NiPt2Cu (R-3m) | r2SCAN | resistivity times mean free path along worst axis 12.1 ×10⁻¹⁶ Ω m² | spin polarisation of current 11 %
La8Zn2Ga (C2/m) | r2SCAN | resistivity times mean free path along worst axis 28.3 ×10⁻¹⁶ Ω m²
CaPd5B2 (Immm) | r2SCAN | resistivity times mean free path along worst axis 28.6 ×10⁻¹⁶ Ω m²
Zn2Ga3 (C2/m) | r2SCAN | resistivity times mean free path along worst axis 8.06 ×10⁻¹⁶ Ω m²